Computed values

PBEsol run on MgHfZrPd (P4mm) finished: mean density of states in a window of roughly ±0.4 eV centred on E_F = 0.591 states/eV per atom
TASK run on Mg2Cd2S3Se (P3m1), I substituting for S (site 2 of 3), 1 in 12 finished: theoretical maximum gap around the Fermi energy = 2.737 eV, theoretical HOMO-LUMO gap = 0.000 eV
WC run on Ba3CrN3 (P63/m), (0001) surface, 13.5 Å film finished: theoretical bandgap = 0.0 eV
r2SCAN+rVV10 run on SrCoGe2 (R-3m), neutral Sr vacancy defect, 32 atoms per supercell, pure elements as reference (remark: doubtful: it includes the strain energy of another functional's geometry) finished: E_form = 3.1 eV
EAM (force field) run on Ta2Ni5 (Ibam) (remark: without LO-TO splitting) finished: highest Γ-point phonon frequency = 328 cm⁻¹
vdW-DF-C09 run on CoSn2 (I4/mcm), (101) surface, 10.2 Å film (remark: doubtful: it includes the strain energy of another functional's geometry) finished: surface formation energy = 1.1 J m⁻²
r²SCAN run on YZnSbO(100) surface (P4/nmm), 8.1 Å thin film finished: surface formation energy = 0.8 J m⁻²
r²SCAN run on Sr3Ru4Sn4 (I-42m), neutral Sn vacancy, 33-atom cell, from the pure elements finished: E_form = 3.0 eV
GW (G0W0 from r2SCAN) run on InAlO3 (R3c) finished: theoretical bandgap = 4.5 eV
rev-vdW-DF2 run on ordered GaTe0.5Se0.5 (P-6m2), neutral Te vacancy defect, 32 atoms per supercell, pure elements as reference finished: E_form = 2.1 eV
PBEsol run on MgY8S4(101) surface (I4/m), 3.7 Å thin film finished: work function = 3.2 eV
PBEsol run on GaAlS3(010) surface (Pnma), 3.6 Å thin film finished: ionization potential = 6.5 eV
HSE06 run on Mg2Zn2SnHg3Te8 (C2) (remark: doubtful: it includes the strain energy of another functional's geometry) finished: ΔE_f = -0.5 eV/atom
r2SCAN+D3(BJ) run on AgAuInAlTe4 (C2) finished: theoretical bandgap = 0.3 eV
r2SCAN-L run on SrHfPd2 (P4/mmm), neutral Hf-on-Pd antisite defect, simulation box of 32 atoms finished: mean density of states in a window of roughly ±0.4 eV centred on E_F = 0.711 states/eV per atom
PET-MAD-S 1.6+D3(BJ) (machine-learned potential) run on SrBe2P2 (I4/mmm) finished: ΔE_f = -0.9 eV/atom
r²SCAN run on Nb3WMo2 (Cmmm) finished: lattice constant a = 4.543 Å, cell length b = 13.73 Å, unit cell dimension c = 3.215 Å, ρ_calc = 10.84 g/cm³, average nearest-neighbor distance = 2.777 Å, shortest interatomic distance = 2.771 Å
PBEsol run on half-Heusler NiMnSb, neutral Sb-on-Ni antisite defect, simulation box of 24 atoms (remark: doubtful: two programs disagree under PBEsol) finished: total spin moment per cell = 33.23 Bohr magnetons
r²SCAN run on BaPtNiAl5 (Imm2), (100) surface, 8.2 Å film finished: work function = 3.8 eV
r²SCAN run on Sr3Pd8Au (C2/m), neutral Au interstitial, 36-atom cell, from the pure elements (remark: doubtful: a label or description may not fit the structure that was computed) finished: E_form = 1.4 eV
r2SCAN+rVV10 run on Na2PbMnCl6 (R3), S dopant on a Cl site (site 1 of 2), 1 of 24 replaced finished: total spin moment per cell = 19 Bohr magnetons, largest atomic spin magnetic moment = 4.560 Bohr magnetons
SOGGA run on Cu6Zn5Al(010) surface (Cmmm), 18.9 Å thin film finished: mean density of states in a window of roughly ±0.2 eV centred on E_F = 0.272 states/eV per atom
rVV10 run on Zr3SSe4Te (P3m1), As substituting for S, 1 in 4 (remark: doubtful: the average over energy may be far from the value at the Fermi level itself, and can even change the other way) finished: mean density of states in a window of roughly ±0.4 eV centred on E_F = 0.190 states/eV per atom
MS1 run on YScSi(001) surface (I4/mmm), 7.6 Å thin film finished: work function = 2.5 eV